Simulation summary

According to r2SCAN+U, O1-CoO₂ [P3̄m1] has a magnetic moment of 0.0 μB per atom.
According to r²SCAN, kieserite-type MgSeO4·H2O [C2/c] has a magnetic moment of 0.0 μB per atom.
According to r²SCAN, Mg₈Os₃SiH₁₈ [Cmmm] has a magnetic moment of 0.0 μB per atom.
At the r²SCAN level, La₅Rh₄P [Immm] shows a magnetic moment of 0.0 μB per atom.
At the r²SCAN level, CaScSi [I4/mmm] shows a magnetic moment of 0.0 μB per atom.
At the HSE06+D3 level, BiBr₂Cl [C2/m] shows a magnetic moment of 0.0 μB per atom.
According to r²SCAN, ReRh₂Pt [P4mm] (remark: the magnetic order is undecided) has a magnetic moment of 0.1 μB per atom.
According to r2SCAN+rVV10, TlGaO₂ [R32] has a magnetic moment of 0.0 μB per atom.